Calculated properties

[r²SCAN+D3(BJ)] ZnSc2SnN4 (I-4, no. 82), with the lattice vectors of ZnAl2SnN4: lowest zone-center optical phonon frequency (negative if imaginary) = 141.2 cm⁻¹, direction-averaged optical dielectric constant = 6.127, long-wavelength refractive index n∞ averaged over polarisation directions = 2.475, ne − no = -0.015
[r2SCAN] MgCuP (F-43m, no. 216): lowest zone-center optical phonon frequency (negative if imaginary) = 120.6 cm⁻¹
[PET-OMAD-S (machine-learned potential)] Mg2AuCu (P4/mmm): lowest zone-center optical phonon frequency (negative if imaginary) = 49.77 cm⁻¹
[SevenNet-l3i5 (machine-learned potential)] Sc2FeCuCo4C2 (I4/mmm, no. 139), under 4 GPa pressure: lowest zone-center optical phonon frequency (negative if imaginary) = -141.9 cm⁻¹
[rev-vdW-DF2] CeSnO4 (P4/mmm, no. 123), (001) biaxial strain, ε∥ = -4.5%, ε⊥ = 0: lowest zone-center optical phonon frequency (negative if imaginary) = -265.5 cm⁻¹
[HSE06] IrPdCuGa (F-43m, no. 216), +1% (001) biaxial strain: lowest zone-center optical phonon frequency (negative if imaginary) = 144.7 cm⁻¹
[r²SCAN+D3(BJ)-ATM] C2INO (P-1, no. 2): lowest zone-center optical phonon frequency (negative if imaginary) = 31.28 cm⁻¹, direction-averaged optical dielectric constant = 2.815, long-wavelength refractive index n∞ averaged over polarisation directions = 1.678
[PBEsol] Pb3Sn2SeTe4 (R-3m, no. 166): lowest zone-center optical phonon frequency (negative if imaginary) = 33.26 cm⁻¹
[r2SCAN] 33R-silicon carbide, +0.5% (11-20) biaxial strain: lowest zone-center optical phonon frequency (negative if imaginary) = 85.43 cm⁻¹
[HSE06] HfAuLi2 (F-43m, no. 216): lowest zone-center optical phonon frequency (negative if imaginary) = 115.5 cm⁻¹
[PBEsol] Au2TiAl (Fm-3m, no. 225), with the lattice vectors of Zr2TiAl: lowest zone-center optical phonon frequency (negative if imaginary) = 42.58 cm⁻¹
[HSE06] Pb2IrRhN2 (Pmmm, no. 47): lowest zone-center optical phonon frequency (negative if imaginary) = -27.46 cm⁻¹
[PBEsol] Fr2AuCl5 (P4/mmm), on the lattice of Fr2CuCl5: lowest zone-center optical phonon frequency (negative if imaginary) = 39.10 cm⁻¹
[GFN1-xTB (tight binding)] Sn2Ge9Pb (P3m1, no. 156): lowest zone-center optical phonon frequency (negative if imaginary) = 23.17 cm⁻¹
[PBEsol+D3(BJ)-ATM+SOC] Na4Au2PBi (Amm2, no. 38): lowest zone-center optical phonon frequency (negative if imaginary) = 47.86 cm⁻¹
[LDA] SeOF2 (P1), at 3 GPa: lowest zone-center optical phonon frequency (negative if imaginary) = 168.9 cm⁻¹